{"compound": "CoAl", "space_group": "Pm-3m", "system": "Br migration by the interstitial mechanism", "method": "r²SCAN+rVV10 + harmonic transition-state theory on rescaled r²SCAN geometries and vibrations", "remark": "not checked against measurements; run without spin, though r2SCAN would give the crystal moments; the small cell strains the interstitial, raising its energy; the small cell strains the saddle, raising its energy; most of the impurity would be trapped at vacancies, so a measured diffusivity would be lower", "base-10 logarithm of the diffusivity D (m²/s) at 100 °C": -13.8, "base-10 logarithm of the diffusivity D (m²/s) at 400 °C": -10.8, "base-10 logarithm of the diffusivity D (m²/s) at 800 °C": -9.4, "apparent activation energy of the diffusion coefficient at 400 °C [eV]": 0.50, "common logarithm of the diffusion frequency factor D₀ in m²/s at 400 °C": -7.1}